Simulation summary

the second transition state in the aqueous cleavage of the Ge-F bond of Ge(OH)3-F by HF with H3O⁺ (3 further explicit waters, etchant at 1 mol/L, its parts already together, associative path; at this point: Ge-F breaks and H transfer) was studied in B3LYP-D4/C-PCM, where its Ge–F_LG distance (LG: leaving group) equals 2.575 angstrom and its imag. freq. (abs. value) equals 82 cm⁻¹.